| Compound | Symmetry | System | Method | Remark | Result |
|---|---|---|---|---|---|
| HF2⁻-induced splitting of Si(OH)F2-OSiH3 (SiO2 model cluster) at its Si–O bond under aqueous conditions | - | no further explicit waters, etchant at 1 mol/L, associative path | ωB97M-V/C-PCM//B3LYP-D4 | this method missed its lab check; with so few waters the separated reactants lie too high, so the etchant seems too reactive | Gibbs energy of the reactant complex relative to the separated reactants (25 °C) -4.6 kJ/mol; Gibbs energy of the first transition state relative to the separated reactants (Si-F forms, 25 °C) 5.3 kJ/mol; Gibbs energy of the intermediate relative to the separated reactants (adduct, 25 °C) -23.1 kJ/mol; Gibbs energy of the second transition state relative to the separated reactants (Si-O breaks and H transfer, 25 °C) 24.4 kJ/mol; Gibbs energy of the product complex relative to the separated reactants (25 °C) -34.6 kJ/mol |
| a free-standing (001) film of 6 cation layers cut from antipolar orthorhombic (Pbca) ZrO2 | - | indexed on a 10.1 × 5.3 × 5.1 Å cell, at -3% biaxial strain, bare | r2SCAN+rVV10 | this method missed its lab check | change from the bulk in the spacing between cation layers 1 and 2 (counted from the surface, mean of both faces) -1.1 %; change from the bulk in the spacing between cation layers 2 and 3 (counted from the surface, mean of both faces) 0.0 %; change from the bulk in the spacing between cation layers 3 and 4 (counted from the surface, mean of both faces) -0.1 % |
| reaction Ti(CH3)Cp2* → Ti(CH3)(Cp)* + (Cp)* on Al-terminated Al3Ti(110) | - | - | rev-vdW-DF2 | DFT didn't follow the whole path | Ti-C distance in the transition state (breaking bond) 2.39 Å; magnitude of the transition state's imaginary frequency (rigid slab) 105 cm-1; net Bader charge on the adsorbate in the transition state -0.36 e; zero-point correction to the forward barrier -0.09 eV |
| H:Si0.5Ge0.5(100)-(2×1) with both atoms of every dimer singly H-terminated | - | C atom (in C12H15Ru; bonded to H and 2 C; one of 3 alike) of reacted (benzene)(1,3-cyclohexadiene)ruthenium (turned into C12H15Ru (with H from the slab, on Si)), coverage 0.82 per nm² | r2SCAN ΔSCF on r2SCAN+rVV10 geometries | its lab check passed, but had no case like this; one random arrangement of the alloy; other products may be lower; less sure, as electrons probably drifted into a level that the hole pulls down | core-level C 1s binding energy (from the vacuum level of the adsorbate-free surface, calibrated to one measured line) 289.47 eV |
| interstitial F in amorphous Ga-Zn oxide (Ga:Zn = 1:1) | - | at a site where it rests at charge -1 as a fluoride ion, with F bonded to Zn at 1.87 Å, Zn at 2.02 Å, Fermi level at the conduction band minimum, against ½F2 | HISS | a learned potential made the glass; not checked against measurements; one site in one model | formation energy (charge -1) -4.78 eV |
| clean Ru(0001) | - | reaction Ti(NMe2)4 → C8H23N4Ti* + H* (by C-H scission; Ti(NMe2)4 = tetrakis(dimethylamido)titanium) at a full inhibitor layer of bis(dimethylamino)dimethylsilane (bound by SiMe2(NMe2)2 → SiC6H17N2* + ½ H2; 1.9 per nm²), 1.57 nm² cell, gas at 10 Pa | transition-state theory on r2SCAN+rVV10 | not checked against measurements; assumes that the H is carried off; the inhibitors move aside, over an unknown barrier; with estimated vibrations | log10 of the net rate per site in s⁻¹, ignoring competing reactions (150 °C) -11.7; log10 of the net rate per site in s⁻¹, ignoring competing reactions (250 °C) -10.7; log10 of the net rate per site in s⁻¹, ignoring competing reactions (350 °C) -10.1 |
| CO2* → CO* + O* on the Si-terminated TaSi2(10-12) surface | - | - | optB88-vdW//rev-vdW-DF2 | not checked against measurements; the surface itself rearranges | reaction energy (each species adsorbed separately) -1.57 eV |
| 2H-tungsten(IV) selenide | No. 194 | N_Se-V_Se pair, 2H polytype, at the measured lattice, charge +1, atom: W with 1 N at 1.95 Å and 4 Se at 2.50 to 2.51 Å, 1.9 Å from the defect | PBEsol ΔSCF on r2SCAN geometries | such values missed their lab check, which had only other elements; less sure, as charge may have moved towards the hole | core-level W 4f binding-energy shift (relative to the perfect crystal) 0.60 eV |
| (100)-oriented Si slab with a 2×1 reconstruction and every dimer atom singly terminated by H | - | recoil ejection of Si from the surface, kick along the outward normal to the Si atom, which has 4 Si-Si bonds to the surface and lies 2.61 Å below the highest atom, 1.18 nm² cell at 0 K, one trajectory after a recoil of 12.36 eV | r2SCAN molecular dynamics | - | gain in potential energy (at 5.97 fs) 1.55 eV; gain in potential energy (at 12.64 fs) 3.77 eV; gain in potential energy (at 18.95 fs) 4.28 eV; gain in potential energy (at 27.7 fs) 4.90 eV; gain in potential energy (at 36.4 fs) 5.97 eV; gain in potential energy (at 46.03 fs) 7.03 eV |
| WO2I2 adsorbed on the Si-terminated (112) surface of tetragonal WSi2 | - | - | rev-vdW-DF2 | this method missed its lab check; the surface itself rearranges; some starts fell apart, so it may be short-lived | adsorption energy (negative if bound) -3.14 eV; formation energy (against W(s), HI(g), H2O(g) and H2(g)) -3.90 eV |
| amorphous HfO2 with 6.7 OH per nm² | - | reaction O-[C5H13O2Si]* + Hf(OtBu)4 → O-Hf(OtBu)3* + [C5H13O2Si]OtBu* (Hf(OtBu)4 = tetrakis(tert-butoxo)hafnium) at a full inhibitor layer of trimethoxy(propyl)silane (bound by Si(nPr)(OMe)3 + H* → SiC5H13O2* + CH4O; 2.5 per nm²), less one molecule per cell,, 1.19 nm² cell | ωB97M-V//r2SCAN+rVV10 | not checked against measurements; one patch of a glass that a learned potential made | reaction energy (from the separated reactants to the adsorbed products) -0.12 eV |
| amorphous Si3N4, surface groups: 4.3 NH2/nm² + 4.3 NH/nm² | - | reaction N-H* + Ru(cymene)(chd) → N-Ru(chd)(cymene·H)* (Ru(cymene)(chd) = (1,3-cyclohexadiene)(p-cymene)ruthenium), 1.16 nm² cell, gas at 10 Pa | transition-state theory on ωB97M-V//r2SCAN+rVV10 | r2SCAN+rVV10 missed its lab check on sticking probabilities; a lower path may exist; crowded by its periodic images; its edge-sharing tetrahedra may be unusually reactive; one patch of a glass that a learned potential made; the saddle may be that of another motion; the slab has a lower form; with estimated vibrations | log10 of the rate constant of the reaction from the adsorbed state in s⁻¹ (250 °C) -5.3 |
| isolated neutral Ni–Hg diatomic system | - | lowest electronic state found, the interaction energy over the bare nuclei's repulsion | scalar-relativistic r2SCAN | not checked against measurements | screening function (2.4 Å apart) -3.43e-05 |
| bare α-Al2O3 (0001) substrate | - | C atom (in CH3; bonded to 3 H, and to Al of the surface) of reacted AlMe2(OiPr) (split into C4H10AlO (on Al and O) and CH3 (on Al)), coverage 0.73 per nm² | r2SCAN ΔSCF on r2SCAN+rVV10 geometries | not checked against measurements; other products may be lower | core-level C 1s binding-energy shift (relative to C bonded to 3 H and Al in gaseous AlMe2(OiPr)) -0.68 eV; initial-state part of the C 1s shift (relative to C bonded to 3 H and Al in gaseous AlMe2(OiPr)) 0.31 eV; final-state (screening) part of the C 1s shift (relative to C bonded to 3 H and Al in gaseous AlMe2(OiPr)) -0.99 eV |
| tetragonal P42/nmc ZrO2 with Gd substituting 12.5% of the cation sites and charge-compensating vacancies on 3.12% of the O sites | - | clamped to the polar phase's (111) plane at 0% biaxial strain, in its own lowest orientation, one quasi-random Zr28Gd4O62 cell | r2SCAN+rVV10 | the tetragonal cell is distorted, and is tetragonal only on average | density 6.301 g/cm³; effective polar phonon frequency 250 cm-1 |
| shorted SrVO3(001)/BaTiO3(001)/SrVO3(001) MFM stack (tetragonal P4mm ferroelectric, VO2 electrode termination) | - | 17 cation planes thick, ending in BaO, cubic perovskite SrVO3 strained to fit the film, abrupt single-domain model | LDA on r2SCAN+rVV10 geometries | the same calculation in HSE06 missed its lab check; carriers spilled into the film in r2SCAN+rVV10, so barriers and fields reflect a pinned band edge, not the interface | electron barrier (interface that the polarization points away from) 0.36 eV; electron barrier (interface that the polarization points toward) -0.18 eV; hole barrier (interface that the polarization points away from) 1.41 eV; hole barrier (interface that the polarization points toward) 1.94 eV |